Simulation summary

| crystal | symmetry | functional | net magnetization [Bohr magnetons per atom] |
|---|---|---|---|
| TlAuS2 | P21/c | r2SCAN meta-GGA | 0.00 |